Calculated properties

Calculations on ZrCr6Ge6 (space group P6/mmm, no. 191) (-2.25% axial strain along [0001] at fixed cross-section) with MS-PBEl yield an electronic density of states near the Fermi level (within about 0.4 eV) of 0.698 states/eV per atom.

With EV93, we obtain for Ag2Sb2MnSe6 (space group C2/c, no. 15) an electronic density of states near the Fermi level (within about 0.4 eV) of 0.385 states/eV per atom, a spin polarization ratio near the Fermi energy of 38.62 % and a highest spin moment of any atom of 3.864 μ_B.

Calculations on AsO2 (space group Pmna, no. 53) (P = 4.5 GPa) with r2SCAN+D3(BJ) yield an electronic density of states near the Fermi level (within about 0.4 eV) of 0.017 states/eV per atom.

Calculations on AuZn5 (space group P21/m, no. 11) (under biaxial strain of -2.25% in the (010) plane) with r2SCAN meta-GGA yield an electronic density of states near the Fermi level (within about 0.4 eV) of 0.244 states/eV per atom, an elastic strain energy of 6.446 meV atom⁻¹ and a mean in-plane stress σ_∥ (positive = tensile) of -2.376 GPa.

Calculations on Ca2IrO4 (space group Cmce, no. 64) (P = 8 GPa) with r2SCAN meta-GGA yield an electronic density of states near the Fermi level (within about 0.4 eV) of 0.464 states/eV per atom.

Calculations on WTiNb2O8 (space group Cm, no. 8) with r2SCAN meta-GGA yield an electronic density of states near the Fermi level (within about 0.4 eV) of 0.223 states/eV per atom.

Calculations on NbW2Mo8 (space group C2/m, no. 12) (under biaxial strain of -2.4% in the (010) plane) with HSE03 yield an electronic density of states near the Fermi level (within about 0.4 eV) of 0.431 states/eV per atom, an elastic strain energy of 34.64 meV atom⁻¹ and a mean in-plane stress σ_∥ (positive = tensile) of -15.16 GPa.

With MS0, we obtain for Sn2Ta2SSe7 (space group P3m1, no. 156) (under biaxial strain of +1.6% in the (0001) plane) an electronic density of states near the Fermi level (within about 0.4 eV) of 0.344 states/eV per atom.

Calculations on NbSe2 (space group Pa-3, no. 205) with r2SCAN+D3(BJ) yield an electronic density of states near the Fermi level (within about 0.4 eV) of 1.047 states/eV per atom, a Hill-averaged shear modulus G_H of 34.78 GPa, a Hill-averaged Young's modulus of 94.27 GPa, a ΔE vs. 1T structure of 409.9 meV atom⁻¹, a ν_H of 0.355 and a longitudinal acoustic velocity (polycrystalline average) of 4.892 km/s.

Calculations on Fe2Co7Pt3 (space group Cm, no. 8) with r2SCAN meta-GGA yield an electronic density of states near the Fermi level (within about 0.4 eV) of 0.814 states/eV per atom, a spin polarization ratio near the Fermi energy of -65.23 % and a highest spin moment of any atom of 3.022 μ_B.

Calculations on GdLa3O (space group P4/mmm, no. 123) with HSE06 hybrid DFT yield an electronic density of states near the Fermi level (within about 0.4 eV) of 0.736 states/eV per atom, a Hill-averaged shear modulus G_H of 27.57 GPa, a Hill-averaged Young's modulus of 69.44 GPa, a stiffness matrix element C11 of 67.42 GPa, a stiffness matrix element C12 of 38.84 GPa and a stiffness matrix element C13 of 36.32 GPa.

Calculations on HfVSn2S8 (space group P3m1, no. 156) with r2SCAN+D3(BJ) yield an electronic density of states near the Fermi level (within about 0.4 eV) of 0.236 states/eV per atom, a spin polarization ratio near the Fermi energy of 85.39 % and a highest spin moment of any atom of 1.338 μ_B.

With SG4, we obtain for Ba3SrTa4Ir4 (space group I4mm, no. 107) an electronic density of states near the Fermi level (within about 0.4 eV) of 0.864 states/eV per atom.

With r2SCAN meta-GGA, we obtain for spinel CuRh2Se4 (under biaxial strain of -0.75% in the (100) plane) an electronic density of states near the Fermi level (within about 0.4 eV) of 0.443 states/eV per atom, an elastic strain energy of 0.888 meV atom⁻¹ and a mean in-plane stress σ_∥ (positive = tensile) of -0.896 GPa.

With SOGGA, we obtain for Rh4CuZnGa2 (space group P4/mmm) (P4/mmm order with 67% unlike pairs) an electronic density of states near the Fermi level (within about 0.4 eV) of 0.718 states/eV per atom.

Calculations on C8H6N2O2Te4 (space group P-1, no. 2) (P = 2 GPa) with r2SCAN+D3(BJ) yield an electronic density of states near the Fermi level (within about 0.4 eV) of 0.062 states/eV per atom.